When ordered Si1.5Ge0.5C in P3m1 is calculated with PBEsol, the near-Fermi-level density of states (DOS, window half-width ≈ 0.4 eV) is 0.173 states/eV per atom.